{"compound": "Cs2LiSbBr6", "space_group": "P4/mmm", "method": "PET-OMat-S (machine-learned potential)", "frequency of the lowest Γ-point optical mode (negative values denote imaginary frequencies) [cm-1]": -71.18}
{"compound": "Si6GeSn5", "space_group": "P3m1", "method": "PBE", "frequency of the lowest Γ-point optical mode (negative values denote imaginary frequencies) [cm-1]": 35.70}
{"compound": "Li2ScAlO4", "space_group": "P-3m1", "method": "PBE", "frequency of the lowest Γ-point optical mode (negative values denote imaginary frequencies) [cm-1]": -169.3, "average electronic part of the relative permittivity": 3.441, "orientationally averaged refractive index in the long-wavelength limit": 1.855, "extraordinary minus ordinary refractive index": -0.212}
{"compound": "Pb2GeSiO8", "space_group": "Cmm2", "method": "SevenNet-l3i5 (machine-learned potential)", "frequency of the lowest Γ-point optical mode (negative values denote imaginary frequencies) [cm-1]": 74.86}
{"compound": "InAu2Sb3", "space_group": "P3m1", "method": "PET-OMAD-S (machine-learned potential)", "frequency of the lowest Γ-point optical mode (negative values denote imaginary frequencies) [cm-1]": 19.54}
{"compound": "Ca2TiSnO6", "space_group": "I4/m", "method": "PBEsol", "frequency of the lowest Γ-point optical mode (negative values denote imaginary frequencies) [cm-1]": -145.8, "average electronic part of the relative permittivity": 4.983, "orientationally averaged refractive index in the long-wavelength limit": 2.232, "extraordinary minus ordinary refractive index": 0.029}
{"compound": "PtPdSi2", "space_group": "P2_1/m", "system": "(010) plane strained biaxially by -1%", "method": "PBEsol", "frequency of the lowest Γ-point optical mode (negative values denote imaginary frequencies) [cm-1]": 63.48}
{"compound": "TiCoSi", "space_group": "P-62m", "system": "(0001) plane strained biaxially by -0.5%", "method": "PBE", "frequency of the lowest Γ-point optical mode (negative values denote imaginary frequencies) [cm-1]": 97.02}
{"compound": "GeSi3", "space_group": "P-4m2", "method": "r2SCAN", "frequency of the lowest Γ-point optical mode (negative values denote imaginary frequencies) [cm-1]": 134.0}
{"compound": "Cu2AlGaS4", "space_group": "I-4", "method": "r2SCAN+D4", "frequency of the lowest Γ-point optical mode (negative values denote imaginary frequencies) [cm-1]": 83.15, "average electronic part of the relative permittivity": 6.662, "orientationally averaged refractive index in the long-wavelength limit": 2.581}
{"compound": "Al4TeSe2S", "space_group": "P3m1", "method": "r2SCAN+D3(BJ)", "frequency of the lowest Γ-point optical mode (negative values denote imaginary frequencies) [cm-1]": 21.98}
{"compound": "hafnium zirconate (HfZrO4)", "space_group": "P-4m2", "method": "MACE-MPA-0+D3(BJ) (machine-learned potential)", "frequency of the lowest Γ-point optical mode (negative values denote imaginary frequencies) [cm-1]": 66.82}
{"compound": "Pd3HgC", "space_group": "Pm-3m", "method": "PBE", "frequency of the lowest Γ-point optical mode (negative values denote imaginary frequencies) [cm-1]": 88.75}
{"compound": "lithium metagallate (LiGaO2)", "space_group": "Cmmm", "method": "PBE", "frequency of the lowest Γ-point optical mode (negative values denote imaginary frequencies) [cm-1]": 71.27}
{"compound": "Ba2ZrTiO6", "space_group": "P4mm", "system": "+1.5% biaxial strain in the (001) plane", "method": "PBEsol", "frequency of the lowest Γ-point optical mode (negative values denote imaginary frequencies) [cm-1]": 81.03, "average electronic part of the relative permittivity": 5.393, "orientationally averaged refractive index in the long-wavelength limit": 2.322, "extraordinary minus ordinary refractive index": -0.075}
{"compound": "TaWMoRu", "space_group": "F-43m", "method": "PBEsol", "frequency of the lowest Γ-point optical mode (negative values denote imaginary frequencies) [cm-1]": 122.5}
{"compound": "BiScN2", "space_group": "C2/m", "method": "PET-OMat-S (machine-learned potential)", "frequency of the lowest Γ-point optical mode (negative values denote imaginary frequencies) [cm-1]": 44.23}
{"compound": "InGaSSe", "system": "atomically thin sheet", "method": "PBE", "frequency of the lowest Γ-point optical mode (negative values denote imaginary frequencies) [cm-1]": 47.62}
{"compound": "K2Be2AsP", "space_group": "P-6m2", "method": "PBE", "remark": "doubtful", "frequency of the lowest Γ-point optical mode (negative values denote imaginary frequencies) [cm-1]": -83.83}
{"compound": "MoPt", "space_group": "P4/mmm", "method": "LDA", "frequency of the lowest Γ-point optical mode (negative values denote imaginary frequencies) [cm-1]": 138.6}
{"compound": "silver antimony disulfide (AgSbS2)", "space_group": "R3m", "method": "PBEsol", "frequency of the lowest Γ-point optical mode (negative values denote imaginary frequencies) [cm-1]": 32.35}
{"compound": "wurtzite aluminium antimonide", "method": "PBE", "frequency of the lowest Γ-point optical mode (negative values denote imaginary frequencies) [cm-1]": 47.34}
{"compound": "GeSi3O8", "space_group": "C2/m", "system": "-2.4% biaxial strain in the (001) plane", "method": "rigid-ion Morse (force field)", "frequency of the lowest Γ-point optical mode (negative values denote imaginary frequencies) [cm-1]": 205.8}
{"compound": "HfZrS4", "space_group": "P-3m1", "method": "PBE+D3(BJ)", "frequency of the lowest Γ-point optical mode (negative values denote imaginary frequencies) [cm-1]": 20.09, "average electronic part of the relative permittivity": 9.612, "orientationally averaged refractive index in the long-wavelength limit": 3.100}